Simulation summary

Task: estimate the rVV10 result for Nb₃MoS₈ (R3m).
Answer: volume per atom 20 A^3/atom

Task: estimate the GGA-PBEsol result for TiMoSi₂ (Pmm2).
Answer: a-axis length 3.070 Å, unit cell dimension b 3.997 Å, cell parameter along the c axis 4.656 Å, D_calc 5.814 g/cm3 and nearest-neighbor distance averaged over all atoms 2.600 Å